Mo₂WRu₃Ni₆ (No. 12) / r²SCAN / average distance d_avg from W to the 12 nearest atoms 2.601 Å / average distance d_avg from Mo to the 12 nearest atoms 2.603 Å